Computed values

low-density amorphous InGaZnO₄ (5.53 g/cm³), In atom (bonded to 5 O; to 4 O without the defect; 3.88 Å from the defect) at interstitial H (charge +1; as a hydroxyl; nearest metals Zn at 2.4 Å, In at 2.6 Å, In at 2.7 Å, Ga at 2.9 Å and In at 3.4 Å) by r2SCAN (remark: not checked against measurements; a learned potential made the glass; includes a lasting rearrangement of the glass; without the cell's charged background, about 0.2 eV higher per unit of positive charge; with the core hole its sign may differ) → initial-state In 1s binding-energy shift (relative to its element's mean in the defect-free film) 0.18 eV, initial-state In 1s binding-energy shift (relative to the same atom without the defect) 0.02 eV